Computed values

SCAN+rVV10 run on KReBr6 in R-3, #148, Mn_Re, 1 in every 4 substituted (remark: doubtful) finished: cell spin magnetic moment = 8.01 μ_B, largest atomic spin magnetic moment = 3.202 μ_B
HSE06 run on K2RuF6 in P-3m1, neutral K vacancy, 27-atom cell finished: cell spin magnetic moment = 7 μ_B, largest atomic spin magnetic moment = 1.543 μ_B
r2SCAN+rVV10 run on ordered SrS0.2Se0.8 in I4/mmm, #139, Vac_Se^× (site 2 of 2), calculated in a cell of 30 atoms finished: cell spin magnetic moment = 0.000 μ_B, largest atomic spin magnetic moment = 0.000 μ_B
PBEsol run on ordered Hf0.2Zr0.8Co in P4/mmm, #123, Sc_Zr (site 1 of 2), 1 in every 16 substituted (remark: doubtful) finished: cell spin magnetic moment = 12.61 μ_B, largest atomic spin magnetic moment = 0.797 μ_B
PBEsol+U run on H4Mn2P2SO9 in P1, #1, two widely spaced dopants (remark: not the ground state) finished: cell spin magnetic moment = 16 μ_B, largest atomic spin magnetic moment = 3.971 μ_B
r2SCAN+rVV10 run on diindium pentatelluride in P1, #1, Mn_In (site 2 of 2), 1 in every 8 substituted finished: cell spin magnetic moment = 4 μ_B, largest atomic spin magnetic moment = 4.202 μ_B
TM run on Mg4CdZnS6 in P2/m, #10, Ag_Cd, 1 in every 4 substituted finished: cell spin magnetic moment = 0.993 μ_B, largest atomic spin magnetic moment = 0.227 μ_B
BLYP run on half-Heusler TiPtGe in F-43m, Lu substituting for Pt, 25% Lu (remark: doubtful: the moment doesn't fit the electron count, so bands are partly filled on this k-mesh) finished: cell spin magnetic moment = 0.812 μ_B, largest atomic spin magnetic moment = 0.155 μ_B
GAM run on FeAs2O in Pmc2_1, #26, Cu_i^×, calculated in a cell of 32 atoms (remark: doubtful) finished: cell spin magnetic moment = 0.438 μ_B, largest atomic spin magnetic moment = 3.285 μ_B
r2SCAN+rVV10 run on NiSnF6 in R-3, #148, Pt_Sn, 1 in every 4 substituted finished: cell spin magnetic moment = 8 μ_B, largest atomic spin magnetic moment = 1.768 μ_B
optPBE-vdW run on tribarium silicate in I4/mcm, #140, Mn_Si, 1 in every 4 substituted finished: cell spin magnetic moment = 3.001 μ_B, largest atomic spin magnetic moment = 2.405 μ_B
PBEsol run on MnBiNbO5 in P1, Sn substituting for Bi, 1 in 4 finished: cell spin magnetic moment = 1 μ_B, largest atomic spin magnetic moment = 4.081 μ_B